RPA+ on HSE06's orbitals predicts that diffusion of interstitial germanium in corundum Al2O3 (net charge +4) (remark: this method missed its lab check) has a migration barrier (in all three dimensions) of 3.63 eV. HSE06 hybrid DFT gives diffusion of interstitial carbon in rutile SnO2 (net charge +4) (remark: this method missed its lab check) a migration barrier (along [0 0 1]) of 0.99 eV. HSE06 hybrid DFT gives vacancy-assisted diffusion of substitutional carbon on oxygen sites in rutile TiO2 (net charge 0) (remark: The test that the top is a first-order saddle didn't settle; In earlier runs, with structures that HSE06 relaxed itself, its barrier was 1.49 eV, so r2SCAN's may not suit this or the later methods; this method missed its lab check) a migration barrier (in all three dimensions) of 1.62 eV. CCSD(T) embedded in RPA+ predicts that As migration by the interstitial mechanism in ZrO2 (monoclinic, charge -1) (remark: this method missed its lab check) has a migration barrier (within the (1 0 0) plane) of 1.95 eV. HSE06 hybrid DFT gives diffusion of interstitial indium in bixbyite Sc2O3 (singly positive) a migration barrier (in all three dimensions) of 1.32 eV. RPA+ on HSE06's orbitals gives diffusion of interstitial iron in hexagonal La2O3 (singly positive, unpaired electrons: 3) (remark: this method missed its lab check) a migration barrier (within the (0 0 1) plane) of 1.01 eV. HSE06 hybrid DFT predicts that diffusion of interstitial argon in bixbyite Y2O3 (net charge 0) (remark: this method missed its lab check) has a migration barrier (in all three dimensions) of 1.80 eV. HSE06 hybrid DFT predicts that diffusion of interstitial germanium in diamond-cubic C (net charge 0, unpaired electrons: 2) (remark: If the spin changes on the way, to 0 unpaired electrons, the barrier in r2SCAN could be as low as 7.22 eV, or lower if opposite spins part; If the spin changes on the way, to 0 unpaired electrons, the barrier in HSE06 could be as low as 7.20 eV, or lower if opposite spins part) has a migration barrier (in all three dimensions) of 7.91 eV.